Computed values

Compound, System, Functional, Vertical relaxation of surface oxygen (negative towards the centre of the slab) [Å]
stoiberite (Cu5V2O10), "(10-2) facet, terminated by 0.5 O (out of 2 O), with Cu (out of Cu2O), half a plane of O, Cu, O, half a plane of O, CuO (out of Cu2O), 1.5 O (out of 2 O) and VO beneath", DFT-r2SCAN, -0.23